Calculated properties

YCuTe2 (space group P2/m) / r2SCAN+rVV10 / formation energy: -1.05 eV per atom
Cs2TlFeF6 (space group Fm-3m) / r2SCAN+U / formation energy: -2.73 eV per atom